{"formula": "Mn2SnO6", "sg": "P-31m", "xc": "r²SCAN, under hydrostatic pressure", "bulk modulus under hydrostatic pressure [GPa]": 229}
{"formula": "La2AlRhO6", "sg": "P2_1/c", "xc": "r²SCAN, under hydrostatic pressure", "bulk modulus under hydrostatic pressure [GPa]": 190}
{"formula": "MgZrS2", "sg": "P6_3/mmc", "xc": "r²SCAN, under hydrostatic pressure", "bulk modulus under hydrostatic pressure [GPa]": 108}